La8Sb2SeS5 (space group Fmmm) / N12 (remark: doubtful: it includes the strain energy of another functional's geometry) / mixing enthalpy with respect to Pmmm La4SbSe3 and Pmmm La4SbS3: 9.891 meV atom⁻¹